Computed values

COOH adsorbed on the (0001) surface of Ru precovered with 1.9 chd per nm², 1.59 nm² cell, chd: 1,3-cyclohexadiene by optB88-vdW//rev-vdW-DF2 (remark: the same calculation in rev-vdW-DF2 missed its lab check on clean surfaces; the clean surface's cell may differ in width) => change in adsorption energy from the clean surface (positive if weaker) -0.01 eV
reaction Si2H6* → SiH3SiH2* + H* on Si-terminated PtSi(011) (axes b < a < c) precovered with 3.8 CH3 per nm², 1.58 nm² cell by RPBE//rev-vdW-DF2 => reverse activation barrier from the separately adsorbed products 1.56 eV, energy of the transition state less that on the clean surface, both relative to the gas 0.13 eV
reactant complex of the gas-phase ligand exchange Ru(acac)2(CO)2 + AlCl3 → Ru(acac)Cl(CO)2 + Al(acac)Cl2, singlet; acac: acetylacetonate by PW6B95-D3(BJ)//ωB97X-D3(BJ) (remark: not checked against measurements) => enthalpy at 298 K relative to the separated reactants -144.9 kJ/mol
GaN(10-10):NH2,H (one NH2 per top Ga, one H per top N) + 1.0 HF nm⁻², reaction HF(g) → HF(surface, split or whole), 0.99 nm² cell by rev-vdW-DF2//r2SCAN+rVV10 (remark: not checked against measurements) => mean reaction energy (from zero up to this coverage) -1.27 eV
Ga dangling-bond centre with two As and one O neighbours near the interface of Al2O3 and cation-terminated In0.5Ga0.5As(001), 0.5 Å into the In0.5Ga0.5As from interface 2, the lower cation-terminated (001) face of In0.5Ga0.5As against Al2O3, total charge 0, reaction: Ga• + H2S → Ga-SH + H by r²SCAN (remark: one path at one site in one model; the released atom ends up bonded, not free; the end is hardly a minimum; only H's modes are counted; not checked against measurements) => zero-point correction to the forward barrier (with hydrogen) -0.161 eV, zero-point correction to the forward barrier (with deuterium) -0.114 eV, zero-point correction to the reverse barrier (with hydrogen) -0.029 eV, zero-point correction to the reverse barrier (with deuterium) -0.021 eV, zero-point correction to the reaction energy (with hydrogen) -0.131 eV, zero-point correction to the reaction energy (with deuterium) -0.093 eV
aluminum-doped α-Ga2O3, R-3c, with Al substituting for 1.56% of the Ga atoms (6.5×10²⁰ /cm³), periodic array of neutral dopants, at the undoped r2SCAN lattice, no spin-orbit coupling by r²SCAN (remark: the same calculation in HSE06 missed its lab check) => calculated change in the band gap on doping (between the host-like band edges) 0.015 eV
zinc blende Al0.75Sc0.25N with Mg on 8.33% of the cation sites and Zr on 8.33% of the cation sites, stress-free, one quasi-random Al28Sc12Zr4Mg4N48 cell by r2SCAN+rVV10 (remark: not checked against measurements) => energy relative to the wurtzite phase 120.8 meV per formula unit
cleavage of the Sc–O bond by aqueous F⁻ in the Sc(OH)2(H2O)-OSc(OH)2(H2O) cluster model of Sc2O3, 3 further explicit waters, etchant at 1 mol/L, a path on which the metal first binds the new group by PBE0-D3(BJ)/SMD//B3LYP-D4 (remark: this method missed its lab check; the metal has fewer neighbors than in many solids, so may react far more easily than its film; the metal may hold too few waters; ωB97M-V's barriers on metals are below measured ones; forms with a further bridge, which can be much lower, were left out) => Gibbs energy barrier at 25 °C (largest rise from the reactants or any minimum reached first) 32.3 kJ/mol, log10 of the Eyring rate per bond in s⁻¹ (25 °C, 1 mol/L of etchant) 7.1